DFT results

When Ru(Me-amd)2(CO) adsorbed on Ru(0001) (Me-amd: N,N'-dimethylacetamidinate) is calculated with r²SCAN+rVV10//rev-vdW-DF2 (remark: the same calculation in rev-vdW-DF2 missed its lab check), the formation energy (reference states: Ru(s), CH₄(g), NH₃(g), H₂O(g), H₂(g)) is 8.29 eV. We ran rev-vdW-DF2 on BI₂ adsorbed on Mo(110) with an B precoverage of 23.2 nm⁻² (1.12 nm² surface supercell) (remark: this method missed its lab check on clean surfaces) and found that its reaction energy to form it from the gases HI, BH₃ and H₂ is -2.85 eV. When the N_O defect in melt-quenched amorphous InGaZnO₄ (quench rate: 3 K/ps) (parent site O, CN = 3: Ga 1.84 Å, In 2.06 Å, In 2.12 Å, Fermi level: CBM, references: ½N₂, ½O₂) is calculated with DD-PBE0 (remark: a learned potential made the glass; not checked against measurements, and a related check on crystals missed; one site in one model), the formation energy in charge state +1 is 6.16 eV and the formation energy in charge state -1 is 3.30 eV. We ran r²SCAN+rVV10//rev-vdW-DF2 on BH adsorbed on Ir(111) (remark: the same calculation in rev-vdW-DF2 missed its lab check) and found that its formation energy (reference species: BH₃(g), H₂(g)) is -2.36 eV.